DFT results

With r2SCAN meta-GGA, we obtain for Al6Ga5Ca3 (Pmmn, no. 59) a Ca 3d partial density of states at the Fermi level per eV per Ca atom of 0.24, a Ga 4s partial density of states at the Fermi level per eV per Ga atom of 0.040, a Ga 4p partial density of states at the Fermi level per eV per Ga atom of 0.26 and an Al 3p partial density of states at the Fermi level per eV per Al atom of 0.18.

With r2SCAN meta-GGA, we obtain for Ba2MgAu3Ge4 (P-4m2) a Ba 5d partial density of states at the Fermi level per eV per Ba atom of 0.33, an Au 5d partial density of states at the Fermi level per eV per Au atom of 0.13, a Ge 4s partial density of states at the Fermi level per eV per Ge atom of 0.048 and a Ge 4p partial density of states at the Fermi level per eV per Ge atom of 0.54.

Calculations on SnPd6Sr2As (R-3m, no. 166) with r2SCAN meta-GGA yield a Sr 4d partial density of states at the Fermi level per eV per Sr atom of 0.28, a Pd 4d partial density of states at the Fermi level per eV per Pd atom of 0.25, a Sn 5s partial density of states at the Fermi level per eV per Sn atom of 0.026, a Sn 5p partial density of states at the Fermi level per eV per Sn atom of 0.90, an As 4s partial density of states at the Fermi level per eV per As atom of 0.076 and an As 4p partial density of states at the Fermi level per eV per As atom of 0.23.

With r2SCAN meta-GGA, we obtain for LaPd2BiAs (P4/nmm) a La 5d partial density of states at the Fermi level per eV per La atom of 0.33, a La 4f partial density of states at the Fermi level per eV per La atom of 0.10, a Pd 4d partial density of states at the Fermi level per eV per Pd atom of 0.23, a Bi 6s partial density of states at the Fermi level per eV per Bi atom of 0.028, a Bi 6p partial density of states at the Fermi level per eV per Bi atom of 0.40 and an As 4s partial density of states at the Fermi level per eV per As atom of 0.029.